Compound & System & Functional & ⁹Be Fermi contact parameter [MHz] & ⁹Be anisotropic hyperfine parameter b (A∥ = a + 2b) [MHz] & ⁹Be quadrupole coupling constant [MHz] & Atomic spin population (Voronoi partitioning) [electrons] \\
\hline
wurtzite AlN & complex of substitutional beryllium on the aluminum site and substitutional yttrium on the aluminum site, charge 0, spin 1/2, about C1 symmetry, nucleus: Be with 4 N at 1.79 to 1.83 Å, part of the defect, 1.83 Å from the atom with the most spin & DD-PBE0 on HSE06 geometries & 4.71 & -0.82 & 0.59 & -0.005 \\
wurtzite GaN & complex of substitutional iron on the gallium site and the beryllium interstitial, charge +2, spin 5/2, about Cs symmetry, nucleus: Be with 3 N at 1.66 to 1.67 Å and 6 Ga at 2.26 to 2.61 Å, part of the defect, 3.75 Å from the atom with the most spin & PBEsol on HSE06 geometries & -1.30 & -0.27 & 1.68 & 0.021 \\
β-Ga$_2$O$_3$ & complex of substitutional beryllium on the gallium site and substitutional magnesium on the gallium site, charge -1, spin 1/2, on the Ga site with 4 O at a mean 1.84 Å and the Ga site with 6 O at a mean 2.00 Å, about C1 symmetry, nucleus: Be with 4 O at 1.63 to 1.73 Å, part of the defect, 1.73 Å from the atom with the most spin & r2SCAN on HSE06 geometries & 3.65 & -1.09 & 0.66 & -0.009 \\
cubic diamond (C) & beryllium–vacancy pair, charge -1, spin 1/2, about Cs symmetry, nucleus: Be with 3 C at 1.74 to 1.81 Å, part of the defect, 2.31 Å from the atom with the most spin & DD-PBE0 on HSE06 geometries & 5.74 & -0.88 & -0.64 & -0.013 \\